Calculated properties

Calculations on the band of the bend of OH bonded to Si (mixed with the motion of the slab's own bonds; the 3rd highest in wavenumber of 3 such; one mode per cell) at the reacting site before the step O-H* + Si(nPr)(OMe)3 → O-Si(OMe)3* + C3H8 on amorphous SiO2 with 4.1 OH per nm² (1.5 nm² cell) with r2SCAN+rVV10 (remark: not checked against measurements; one small patch, and a learned potential made the glass; less sure, as it couples to atoms that were held) yield an out-of-plane IR intensity per cell of 14 km/mol.